r2SCAN+rVV10 run on ZrCl4 adsorbed on bare Ge(100), with buckled dimers (p(2×2)), coverage 0.78 per nm², intact finished: length of the shortest adsorbate-to-surface Zr-Ge bond = 2.74 Å, length of the shortest adsorbate-to-surface Cl-Ge bond = 2.50 Å, largest change in Zr–Cl bond distance upon adsorption = 0.189 Å